With r2SCAN, we obtain for a bromine-for-sulfur substitution (Br_S) in zinc-blende BeS (F-43m, #216) (doped with 12.5% bromine) a lattice constant a of 4.926 angstrom, an avg. dopant–NN distance (4 neighbors) of 2.490 angstrom and a relative change in volume per atom of 3.607 %. Calculations on a chlorine-for-fluorine substitution (Cl_F) (site 4 of 4) in F14Sr4Zn3 (P-62m, #189) (substituted fraction x = 1/28) with r2SCAN yield a lattice constant a of 6.837 angstrom, a unit cell dimension c of 7.153 angstrom, an avg. dopant–NN distance (3 neighbors) of 2.267 angstrom and a relative change in volume per atom of 2.734 %. Calculations on an indium-for-tin substitution (In_Sn) (4-fold site) in Ag4Ba2BiSn3 (P-4m2, #115) (substituted fraction x = 1/12) with r2SCAN yield a lattice constant a of 4.862 angstrom, a unit cell dimension c of 11.65 angstrom, an avg. dopant–NN distance (4 neighbors) of 2.946 angstrom and a relative change in volume per atom of 0.054 %. With r2SCAN, we obtain for Pt substituting for As in Cu3AsS4 (I-42m) (1 in 4) a lattice constant a of 5.270 angstrom, a unit cell dimension c of 10.41 angstrom, an avg. dopant–NN distance (4 neighbors) of 2.291 angstrom and a relative change in volume per atom of -0.288 %. Calculations on Ag3Co3CuIr (P-4m2, #115) with PBEsol yield a lattice constant a of 3.854 angstrom and a unit cell dimension c of 7.220 angstrom. With r2SCAN, we obtain for Mn3Ni2O8 (C2/m, #12) a lattice constant a of 9.291 angstrom, a cell length b of 5.661 angstrom and a unit cell dimension c of 4.850 angstrom. Calculations on Ga substituting for Si (site 2 of 2) in MoSi3C4 (Pmm2) (16.7% Ga) with r2SCAN yield a lattice constant a of 3.112 angstrom, a cell length b of 6.307 angstrom, a unit cell dimension c of 4.596 angstrom, an avg. dopant–NN distance (4 neighbors) of 2.008 angstrom and a relative change in volume per atom of 2.510 %. Calculations on Al4Cu3La2Pd (P-4m2, #115) with r2SCAN yield a lattice constant a of 4.312 angstrom and a unit cell dimension c of 10.19 angstrom. Calculations on V substituting for Mo in 2H-MoSe2 (P63/mmc) (25% V) with r2SCAN+D3(BJ) yield a lattice constant a of 3.307 angstrom, a unit cell dimension c of 12.95 angstrom, an avg. dopant–NN distance (6 neighbors) of 2.482 angstrom and a relative change in volume per atom of -0.177 %. With r2SCAN, we obtain for yttrium on the radium site in NaCl-type RaO (1 out of 16) a lattice constant a of 5.663 angstrom, an avg. dopant–NN distance (6 neighbors) of 2.397 angstrom and a relative change in volume per atom of -3.546 %. With r2SCAN, we obtain for a cadmium-for-indium substitution (Cd_In) in In2RuY6 (P31m, #157) (substituted fraction x = 1/6) a lattice constant a of 8.539 angstrom, a unit cell dimension c of 3.960 angstrom, an avg. dopant–NN distance (9 neighbors) of 3.285 angstrom and a relative change in volume per atom of -0.243 %. With r2SCAN, we obtain for Ni substituting for Pt in Pt3In8Ga (Pm-3m) (1 in 6) a lattice constant a of 6.417 angstrom, an avg. dopant–NN distance (8 neighbors) of 2.689 angstrom and a relative change in volume per atom of -1.263 %. Calculations on Pd6InBi2 (P-62m) with r2SCAN yield a lattice constant a of 7.547 angstrom, a unit cell dimension c of 3.299 angstrom, a D_calc of 11.95 g/cm^3, an average distance from each atom to its closest neighbor of 2.734 angstrom and a shortest interatomic contact of 2.712 angstrom. Calculations on a tellurium-for-chlorine substitution (Te_Cl) (site 1 of 3) in Cl4W (C2/m, #12) (substituted fraction x = 1/24) with r2SCAN+rVV10 yield a lattice constant a of 11.88 angstrom, a cell length b of 6.519 angstrom, a unit cell dimension c of 8.090 angstrom, an avg. dopant–NN distance (2 neighbors) of 2.591 angstrom and a relative change in volume per atom of 2.886 %. Calculations on a magnesium-for-aluminum substitution (Mg_Al) (next to 8 Al and 4 Rh) in Al5Rh2 (P63/mmc, #194) (substituted fraction x = 1/20) with r2SCAN yield a lattice constant a of 7.903 angstrom, a unit cell dimension c of 7.898 angstrom, an avg. dopant–NN distance (12 neighbors) of 2.854 angstrom and a relative change in volume per atom of 0.770 %. With r2SCAN, we obtain for Mg4Zn3O7 (R3) a lattice constant a of 7.917 angstrom and a unit cell dimension c of 7.328 angstrom. Calculations on Rb2ScAgF6 (R-3) with PBEsol yield a lattice constant a of 6.249 angstrom, a unit cell dimension c of 14.96 angstrom, a D_calc of 4.312 g/cm^3, an average distance from each atom to its closest neighbor of 2.223 angstrom and a Rb–neighbour distance averaged over the 12 closest atoms of 3.113 angstrom. Calculations on C4HfV3 (R-3m, #166) with r2SCAN yield a lattice constant a of 3.030 angstrom, a unit cell dimension c of 29.46 angstrom, a D_calc of 8.067 g/cm^3, an average distance from each atom to its closest neighbor of 2.120 angstrom and a shortest interatomic contact of 2.098 angstrom. Calculations on Cr3Si (Pm-3n) with r2SCAN yield a lattice constant a of 4.480 angstrom, a D_calc of 6.799 g/cm^3, an average distance from each atom to its closest neighbor of 2.306 angstrom and a Si–neighbour distance averaged over the 12 closest atoms of 2.504 angstrom. Measurements on it find a = 4.55 Å (Cr3Si type (A15)) and a density of 6.52 g/cm³ (A15, pycnometric). Calculations on TiMoSn (I4/mmm) with r2SCAN yield a lattice constant a of 3.167 angstrom and a unit cell dimension c of 22.77 angstrom. With r2SCAN, we obtain for CrF6K2Li (Fm-3m, #225) a lattice constant a of 7.926 angstrom. Calculations on a molybdenum-for-silicon substitution (Mo_Si) in stannite Cu2SiTe4Zn (I-42m, #121) (substituted fraction x = 1/5) with r2SCAN yield a lattice constant a of 5.991 angstrom, a unit cell dimension c of 11.91 angstrom, an avg. dopant–NN distance (4 neighbors) of 2.637 angstrom and a relative change in volume per atom of 0.584 %. Calculations on Sr substituting for Ca in CaNi3Si2 (P6/mmm) (1 in 6) with r2SCAN yield a lattice constant a of 5.213 angstrom, a unit cell dimension c of 3.556 angstrom, an avg. dopant–NN distance (18 neighbors) of 3.150 angstrom and a relative change in volume per atom of 1.135 %. Calculations on C substituting for N (site 2 of 4) in In2AlN3 (R3) (1 in 24) with r2SCAN yield a lattice constant a of 5.864 angstrom, a unit cell dimension c of 16.64 angstrom, an avg. dopant–NN distance (4 neighbors) of 2.094 angstrom and a relative change in volume per atom of 0.483 %. Calculations on a hafnium-for-niobium substitution (Hf_Nb) in Ca2LaNbO6 (R3, #146) (substituted fraction x = 1/4) with r2SCAN yield a lattice constant a of 5.784 angstrom, a unit cell dimension c of 15.00 angstrom, an avg. dopant–NN distance (6 neighbors) of 2.103 angstrom and a relative change in volume per atom of 0.685 %. Calculations on Ga substituting for Al (4-fold site) in ScNiAl4 (P21/m) (1 in 16) with r2SCAN yield a lattice constant a of 3.958 angstrom, a cell length b of 6.516 angstrom, a unit cell dimension c of 7.691 angstrom, an avg. dopant–NN distance (4 neighbors) of 2.469 angstrom and a relative change in volume per atom of -0.209 %. With r2SCAN, we obtain for ordered PbSe0.25Te0.75 (Pmmm, #47) a lattice constant a of 4.551 angstrom, a cell length b of 6.477 angstrom and a unit cell dimension c of 9.109 angstrom. Calculations on a (100) thin film of CoSnZn (roughly 10 angstroms thick, using the ordered phase's crystallographic axes) with PBEsol yield a lattice constant a of 5.020 angstrom, a cell length b of 5.020 angstrom, an average distance from each atom to its closest neighbor of 2.453 angstrom and a vertical height h between the lowest and highest atoms of 8.620 angstrom. With HSE06, we obtain for a sulfur-for-bromine substitution (S_Br) (site 2 of 2) in AuBr4Fr5 (Fmmm, #69) (substituted fraction x = 1/12) a lattice constant a of 7.531 angstrom, a cell length b of 7.502 angstrom, a unit cell dimension c of 37.42 angstrom and a relative change in volume per atom of -0.047 %. With r2SCAN+rVV10, we obtain for Sc substituting for In in Bi2Te3-type In2Te3 (R-3m) (1 in 14) a lattice constant a of 4.259 angstrom, a unit cell dimension c of 29.61 angstrom, an avg. dopant–NN distance (6 neighbors) of 2.949 angstrom and a relative change in volume per atom of 0.574 %. With r2SCAN, we obtain for a copper-for-nickel substitution (Cu_Ni) (site 2 of 3) in Ni6Sb (P4/mmm, #123) (substituted fraction x = 1/24) a lattice constant a of 3.500 angstrom, a unit cell dimension c of 7.216 angstrom, an avg. dopant–NN distance (12 neighbors) of 2.477 angstrom and a relative change in volume per atom of 0.106 %. Calculations on Co2ScSn (P4/mmm, #123) with r2SCAN yield a lattice constant a of 4.325 angstrom, a unit cell dimension c of 3.201 angstrom, a D_calc of 7.807 g/cm^3, an average distance from each atom to its closest neighbor of 2.690 angstrom and a Co–neighbour distance averaged over the 8 closest atoms of 2.690 angstrom.